Calculated properties

Task: estimate the LDA result for TaSnSe4 [P2/m] (remark: doubtful: it includes the strain energy of another functional's geometry).
Answer: ΔH_f -0.53 eV per atom

Q: What does PET-OMat-S (machine-learned potential) give for a W substitutional on Mo (next to 1 Mo, 4 Si, 6 Ta and 4 Zr) in Zr3Ta3Mo2Si4 [Amm2] (1 out of 4)?
A: The substitution energy E_sub is 0.19 eV.